Computed values

Q: What does r2SCAN give for a Ga atom (bonded to 4 O; 3.73 Å from the defect) at an O vacancy (charge 0; the missing O was bonded to 1 In and 2 Ga; nearest metals Ga at 1.7 Å, Ga at 1.8 Å, In at 2.6 Å, In at 3.2 Å and Zn at 3.5 Å) in non-crystalline In–Ga–Zn oxide with [In]:[Ga]:[Zn] = 2:3:1 (remark: not checked against measurements; a learned potential made the glass; with the core hole its sign may differ)?
A: The initial-state ΔBE(Ga 1s) vs. the Ga mean in the defect-free film is 0.03 eV and the Ga 1s binding energy shift without final-state effects, relative to the same atom in the absence of the defect is 0.00 eV.